1. 2H-WSe2 in P6_3/mmc, no. 194: r2SCAN+rVV10 density 9.15 g/cm^3, E_hull (compound itself excluded from the hull) -614 meV atom⁻¹, atomisation energy per atom 5.21 eV/atom [lab value: density = 9.2 g/cm³, cohesive energy = 5.13 eV per atom (heats of formation)]
2. Li3Ni4Sn2 in P-3m1, (0001) surface: r2SCAN specific surface energy 0.65 J m-2
3. lithium neodymium phosphide (Li3NdP2) in P-3m1, no. 164: HSE06 atomic volume 16.9 Å^3/atom
4. Ti-Tc-Zn compound Ti3TcZn2 in P4/mmm, no. 123: r2SCAN enthalpy of formation -0.39 eV/atom
5. Mg2TiIr3 in P-3m1: r2SCAN enthalpy of formation -0.69 eV/atom
6. barium gadolinium oxide (BaGd2O4) in Pnma, no. 62, (001) face: r2SCAN specific surface energy 0.85 J m-2
7. strontium aluminum oxide (Sr2Al2O5) in Ima2, no. 46, Pb_{Al} center: r2SCAN, against HSE06's band edges donor level below the CBM 2.64 eV, EA − EV 1.93 eV, deepest defect transition level, from the nearer of the VBM and CBM 1.93 eV
8. Ca8Mg8SbO4(AsO4)7F8 in C2, no. 5: r2SCANh magnetic moment per atom 0.00 Bohr magnetons per atom
9. AgCuCdSiS4 in Pc, no. 7: an optimally tuned hybrid with spin-orbit coupling calculated band gap Eg 2.69 eV
10. aluminum iridium oxide (AlIrO4) in Cmmm, no. 65: r2SCAN enthalpy of formation -1.84 eV/atom
11. La-Pt-Cu compound La27Pt17Cu in P1, no. 1, dilute limit of Cu doping: r2SCAN dissolution energy of the dopant 0.03 eV, dopant solution energy at the solubility limit 0.23 eV, volume change per dopant atom -0.5 Å³, dopant–vacancy binding energy -0.06 eV
12. Hf-Os-Al compound Hf2Os3Al in R-3m, no. 166, (10-11) face: r2SCAN specific surface energy 2.60 J m-2
13. sanbornite (BaSi2O5): HSE06 calculated minimum direct band gap 6.77 eV, calculated fundamental gap including spin–orbit effects 6.60 eV
14. Sr3CuAu2 in Cmcm: r2SCAN+rVV10 atomic volume 28.5 Å^3/atom
15. vanadium cobalt phosphide (VCoP) in Pnma, no. 62, (210) face: RPBE N adsorption energy (RPBE) -0.12 eV
16. (010)-oriented La4P3Se surface in Cmmm, no. 65: RPBE ΔE_ads of undissociated N2 at the RPBE level -0.08 eV
17. potassium lanthanum selenide (KLa5Se8) in I-4, no. 82: r2SCAN+rVV10 enthalpy of formation -2.29 eV/atom
18. AuAsO4 in C2/c, no. 15: G0W0 from r2SCAN, before the exciton calculated G₀W₀ quasiparticle gap (excitonic effects neglected) 4.30 eV
19. MgCu2-type BaPt2: r2SCAN magnetic moment per atom 0.00 Bohr magnetons per atom
20. CaAgSeF in P4/nmm: r2SCAN+rVV10 elastic shear modulus 33 GPa, Young's modulus (Y) 86 GPa
21. Zn3Mn9O16 in P-4m2: r2SCAN elastic shear modulus 58 GPa, Young's modulus (Y) 154 GPa
22. L12 Pt3Pb in Pm-3m, no. 221: r2SCAN magnetic moment per atom 0.00 Bohr magnetons per atom
23. magnesium mercury cadmium telluride (Mg7HgCd24Te32) in Fmm2, no. 42: HSEsol calculated band gap Eg 1.76 eV
24. Zn16Ge15SiAs8P24 in P1, no. 1: r2SCANh calculated fundamental gap including spin–orbit effects 1.82 eV, density 4.46 g/cm^3, E_hull (compound itself excluded from the hull) 4 meV atom⁻¹